Simulation summary

a shorted capacitor of wurtzite Al0.67Sc0.33N (0001) between Pt(111) electrodes, 8 cation planes thick, ordered alloy with zigzag chains of the rarer cation, fcc Pt strained to fit the film, abrupt single-domain model, polarized from bottom to top, with one added N atom in the bottom electrode, one per 55 Å², neutral cell, planes counted from the interface that the polarization points away from / r2SCAN+rVV10 (remark: not checked against measurements) / density of states at the Fermi level in cation plane 1: 0.019 per eV per cation / density of states at the Fermi level in cation plane 2: 0.0028 per eV per cation / density of states at the Fermi level in cation plane 3: 0.00033 per eV per cation / density of states at the Fermi level in cation plane 4: 9.2e-05 per eV per cation / density of states at the Fermi level in cation plane 5: 0.00033 per eV per cation / density of states at the Fermi level in cation plane 6: 0.00082 per eV per cation